First-principles data

At the scalar-relativistic LDA level, an isolated neutral Mg–K atom pair (CM-frame energies, classical scattering off the repulsive wall of the lowest electronic state found) (remark: not checked against measurements) shows a momentum-transfer cross section (at 100 eV) of 3.17 Å², a momentum-transfer cross section (at 300 eV) of 1.59 Å², a momentum-transfer cross section (at 1000 eV) of 0.712 Å² and a momentum-transfer cross section (at 3000 eV) of 0.295 Å².